* tetragonal polymorph of HfO2 (P42/nmc) with cerium replacing 12.5% of the host cations, 0% biaxial strain relative to the polar phase's (001) plane, lowest-energy orientation for this phase, one Hf28Ce4O64 SQS cell: GGA-PBEsol (remark: not checked against measurements; the tetragonal cell is distorted, and is tetragonal only on average) mean optical permittivity 5.51
* polar orthorhombic (Pca21) Hf0.5Zr0.5O2 with In on 3.12% of the cation sites and Ta on 3.12% of the cation sites, stress-free, one quasi-random Hf15Zr15InTaO64 cell: HSE (remark: not checked against measurements) mean optical permittivity 4.56
* tetragonal (P42/nmc) HfO2 with Sc on 6.25% of the cation sites and compensating vacancies on 1.56% of the O sites, clamped to the polar phase's (111) plane at +2% biaxial strain, in its own lowest orientation, one quasi-random Hf30Sc2O63 cell: DFT-LDA (remark: not checked against measurements; the tetragonal cell is distorted, and is tetragonal only on average) mean optical permittivity 5.10
* tetragonal polymorph of HfO2 (P42/nmc) with silicon replacing 6.25% of the host cations, -2% biaxial strain relative to the polar phase's (001) plane, lowest-energy orientation for this phase, one Hf30Si2O64 SQS cell: r2SCAN+rVV10 (remark: not checked against measurements; the tetragonal cell is distorted, and is tetragonal only on average) mean optical permittivity 4.60
* P42/nmc-phase Hf0.75Zr0.25O2 with 1.56% O-site vacancies left uncompensated, stress-free, Hf24Zr8O63 SQS supercell, one configuration: GGA-PBEsol (remark: not checked against measurements) mean optical permittivity 5.48
* monoclinic P21/c ZrO2 co-doped with Sc (6.25%) and Ta (6.25%) on the cation sublattice, stress-free, Zr28Sc2Ta2O64 SQS supercell, one configuration: GGA-PBEsol (remark: not checked against measurements) mean optical permittivity 5.34
* tetragonal (P42/nmc) Hf0.5Zr0.5O2:Ca with Ca at a cation-site fraction of 3.12% and compensating V_O at an O-site fraction of 1.56%, +1% biaxial strain relative to the polar phase's (111) plane, lowest-energy orientation for this phase, one Zr16Hf15CaO63 SQS cell: DFT-LDA (remark: not checked against measurements) mean optical permittivity 5.32
* tetragonal (P42/nmc) HfO2 with Al on 12.5% of the cation sites, Ge on 6.25% of the cation sites and compensating vacancies on 3.12% of the O sites, stress-free, one quasi-random Hf26Al4Ge2O62 cell: r²SCAN (remark: not checked against measurements; the tetragonal cell is distorted, and is tetragonal only on average) mean optical permittivity 4.44
* monoclinic P21/c HfO2 co-doped with Sc (6.25%) and Nb (6.25%) on the cation sublattice, stress-free, Hf28Sc2Nb2O64 SQS supercell, one configuration: DFT-LDA (remark: not checked against measurements) mean optical permittivity 5.12
* Ba/Nb co-substituted Pca2₁ HfO2 (Ba on 3.12% of cation sites, Nb on 6.25% of cation sites), stress-free, Hf29Nb2BaO64 SQS supercell, one configuration: HSE (remark: not checked against measurements) mean optical permittivity 4.50
* Sr-doped tetragonal HfO2 (P42/nmc, 6.25% cation substitution, 3.12% of O sites vacant for charge compensation) with dopants sequentially filling adjacent cation planes perpendicular to the b axis of the polar phase, fully relaxed Hf30Sr2O62 supercell: GGA-PBEsol (remark: not checked against measurements; the tetragonal cell is distorted, and is tetragonal only on average) mean optical permittivity 5.05
* tetragonal (P42/nmc) Hf0.25Zr0.75O2:Sr with Sr at a cation-site fraction of 3.12% and compensating V_O at an O-site fraction of 1.56%, stress-free, Zr24Hf7SrO63 SQS supercell, one configuration: GGA-PBEsol (remark: not checked against measurements; the tetragonal cell is distorted, and is tetragonal only on average) mean optical permittivity 5.42
* polar orthorhombic (Pca21) HfO2 with Ni on 6.25% of the cation sites and compensating vacancies on 3.12% of the O sites, stress-free, one quasi-random Hf30Ni2O62 cell: r2SCAN+rVV10 (remark: not checked against measurements) mean optical permittivity 4.70
* Hf0.5Zr0.5O2 in the tetragonal P42/nmc phase with 6.25% yttrium and 6.25% tantalum substitution on the cation sublattice, stress-free, Hf14Zr14Y2Ta2O64 SQS supercell, one configuration: DFT-LDA (remark: not checked against measurements) mean optical permittivity 5.39
* ZrO2:Ni (3.12 cat%) in the monoclinic P21/c phase with compensating V_O on 1.56% of sites, stress-free, Zr31NiO63 SQS supercell, one configuration: GGA-PBEsol (remark: not checked against measurements) mean optical permittivity 5.31
* tetragonal (P42/nmc) HfO2 with Y on 12.5% of the cation sites and compensating vacancies on 3.12% of the O sites, with the dopants clustered on neighbouring sites, fully relaxed Hf28Y4O62 supercell: r2SCAN+rVV10 (remark: not checked against measurements; the cell is held, and may deform if free) mean optical permittivity 4.64
* tetragonal (P42/nmc) HfO2 with Al on 6.25% of the cation sites and compensating vacancies on 1.56% of the O sites, with the dopants filling adjacent cation planes in turn, normal to the polar phase's c axis, stress-free, Hf30Al2O63 cell: r2SCAN+rVV10 (remark: not checked against measurements; the tetragonal cell is distorted, and is tetragonal only on average) mean optical permittivity 4.62
* HfO2:Y (12.5 cat%) in the monoclinic P21/c phase with compensating V_O on 3.12% of sites, stress-free, Hf28Y4O62 SQS supercell, one configuration: r²SCAN (remark: not checked against measurements) mean optical permittivity 4.42
* polar orthorhombic (Pca21) ZrO2 with La on 12.5% of the cation sites and compensating vacancies on 3.12% of the O sites, with the dopants clustered on neighbouring sites, stress-free, Zr28La4O62 cell: r²SCAN (remark: not checked against measurements; the polar phase is strongly distorted) mean optical permittivity 4.91
* monoclinic P21/c HfO2 co-doped with La (6.25%) and Ta (6.25%) on the cation sublattice, stress-free, Hf28La2Ta2O64 SQS supercell, one configuration: DFT-LDA (remark: not checked against measurements) mean optical permittivity 5.06
* monoclinic (P21/c) ZrO2 with Gd on 6.25% of the cation sites and Ta on 6.25% of the cation sites, stress-free, one quasi-random Zr28Gd2Ta2O64 cell: DFT-LDA (remark: not checked against measurements) mean optical permittivity 5.31
* polar orthorhombic (Pca21) Hf0.5Zr0.5O2 with Gd on 12.5% of the cation sites and compensating vacancies on 3.12% of the O sites, (111) film at +2% biaxial strain, one quasi-random Hf14Zr14Gd4O62 cell: r2SCAN+rVV10 (remark: not checked against measurements; the polar phase is strongly distorted) mean optical permittivity 4.75
* tetragonal P42/nmc phase of HfO2 with Y (6.25% of cation sites) and Sc (6.25% of cation sites), charge-balanced by vacancies on 3.12% of the O sublattice, stress-free, Hf28Y2Sc2O62 SQS supercell, one configuration: r2SCAN+rVV10 (remark: not checked against measurements; the tetragonal cell is distorted, and is tetragonal only on average) mean optical permittivity 4.65
* polar orthorhombic Hf0.5Zr0.5O2 (space group Pca2_1) with 12.5% of the cations replaced by Nb and 6.25% of the anions replaced by N, stress-free, Hf14Zr14Nb4O60N4 SQS supercell, one configuration: HSE (remark: not checked against measurements) mean optical permittivity 4.93